DFT results

Task: estimate the SevenNet-l3i5 (machine-learned potential) result for Cs2VBr4I2 (I4/mmm).
Answer: bulk modulus 7 GPa

Q: What does PBEsol give for SrMnSO6 (P312)?
A: The bulk modulus is 129 GPa.

Task: estimate the PBEsol result for MgCd2SSe2 (Cm).
Answer: bulk modulus 53 GPa

Q: What does r²SCAN give for MoCo (Pnma)?
A: The bulk modulus is 273 GPa.

Task: estimate the PET-OMat-S (machine-learned potential) result for V2Mo2O7 (C2/m) (remark: doubtful: it relaxed to a cell whose proportions differ from the given one's by over 8%).
Answer: bulk modulus 118 GPa

Task: estimate the MACE-MPA-0 (machine-learned potential) result for TaVCo (P4/nbm).
Answer: bulk modulus 195 GPa

Q: What does PBEsol give for BaAgSeF (P4/nmm)?
A: The bulk modulus is 56 GPa.

Q: What does PET-MAD-S 1.6+D3(BJ) (machine-learned potential) give for Ga4Al4Se7S (P3m1)?
A: The bulk modulus is 35 GPa.

Q: What does MACE-MPA-0 (machine-learned potential) give for Mn6AlGe (P-6m2) (remark: not the ground state)?
A: The bulk modulus is 99 GPa.

Q: What does PBEsol give for Rb2MgF2I2 (I4/mmm)?
A: The bulk modulus is 19 GPa.

Task: estimate the MACE-MPA-0 (machine-learned potential) result for iron palladium (R-3m).
Answer: bulk modulus 164 GPa

Q: What does PET-OMat-S (machine-learned potential) give for Sc2CrCu9 (P4/mmm)?
A: The bulk modulus is 100 GPa.

Task: estimate the PET-OMat-S (machine-learned potential) result for Sr2Cu6Sn (C2/m).
Answer: bulk modulus 60 GPa

Task: estimate the PET-OMAD-S (machine-learned potential) result for Ti4SnN2 (Cmcm).
Answer: bulk modulus 174 GPa

Task: estimate the PBEsol result for Cd3AsCl3 (Pm).
Answer: bulk modulus 16 GPa

Q: What does MACE-MPA-0 (machine-learned potential) give for NiCo2 (Fd-3m) (at the lattice parameters of RhCo2)?
A: The bulk modulus is 147 GPa.

Q: What does MACE-MPA-0 (machine-learned potential) give for Ge5Si10C (P3m1)?
A: The bulk modulus is 74 GPa.

Task: estimate the SevenNet-0 (machine-learned potential) result for NiZnCl6 (R-3).
Answer: bulk modulus 24 GPa

Task: estimate the PBEsol result for TiFe2Si (Fm-3m) (at the lattice parameters of TiFe2Ge).
Answer: bulk modulus 205 GPa

Task: estimate the SevenNet-0 (machine-learned potential) result for MgBeZn4Se6 (P3m1).
Answer: bulk modulus 59 GPa

Task: estimate the r²SCAN result for Hf8Ru3Au (P4/mmm).
Answer: bulk modulus 152 GPa

Task: estimate the PET-MAD-S 1.6 (machine-learned potential) result for SrPbIn2Al2Te8 (P422).
Answer: bulk modulus 26 GPa

Q: What does PET-MAD-S 1.6 (machine-learned potential) give for LaY5As6 (C2/m)?
A: The bulk modulus is 71 GPa.

Q: What does SevenNet-l3i5 (machine-learned potential) give for CuAgSn6 (R-3)?
A: The bulk modulus is 50 GPa.